DFT results

monoclinic HfO2 [P21/c], W on Hf's site next to interstitial O, charge +1, spin 1/2, about C1 symmetry, nucleus: O with 3 Hf at 2.03 to 2.17 Å, 2.58 Å from the atom with the most spin by PBEsol on HSE06 geometries (remark: this charge is never the stable one) -> isotropic hyperfine parameter a for ¹⁷O -5.41 MHz, anisotropic part b of the ¹⁷O hyperfine interaction (A∥ = a_iso + 2b) -6.05 MHz, atomic spin population (Voronoi partitioning) 0.037 electrons